Formula & Symmetry & Case & Functional & Remark & Result \\
\hline
CdTe (cadmium telluride) & F-43m & slip by 1/2[1-10] on the (111) plane, shuffle-set slip, ε$_{zz}$ = +3% (z along the slip-plane normal), with the work term for the corresponding constant stress & PBEsol on r²SCAN geometries & not checked against measurements & γ$_{usf}$ with in-plane atomic positions held fixed and relaxation along the plane normal 480 mJ/m² \\
a-Al$_{2}$O$_{3}$ (7.2 OH/nm²) & - & reaction [C2H3O2]* + Mo(MeCp)(CO)2(NO) → [C2H3O2]Mo(MeCp)(CO)(NO)* + CO (Mo(MeCp)(CO)2(NO) = dicarbonyl(methylcyclopentadienyl)(nitrosyl)molybdenum) at a full inhibitor layer of acetic acid (bound by AcOH + OH* → C2H3O2* + H2O; 5.4 per nm²), 1.11 nm² supercell & ωB97M-V//r²SCAN+rVV10 & not checked against measurements; from a constrained structure, not a true saddle; one patch of a glass that a learned potential made; the reference layer relaxed to a lower form; the slab has a lower form & ΔE$_{TS}$ (vs. separated reactants) 0.78 eV; E$_{a}$ from the adsorbed state 1.54 eV \\